Q: What does DFT (r2SCAN) give for Cr on In's site in InAlP2 (P-4m2)?
A: The Bader charge of the Cr atom in charge state +1 is 1.14 e, the Bader charge of the Cr atom in charge state 0 is 1.11 e, the Bader charge of the Cr atom in charge state -1 is 1.02 e and the Bader charge of the Cr atom in charge state -2 is 0.84 e.

Task: estimate the r2SCAN+rVV10 result for Cr on Sb's site in stibnite Sb2S3 (Pnma) (on the 4c site with 5 S neighbours at a mean 2.70 Å).
Answer: Bader charge of the Cr atom in charge state 0 1.38 e, Bader charge of the Cr atom in charge state -1 1.21 e and Bader charge of the Cr atom in charge state -3 1.20 e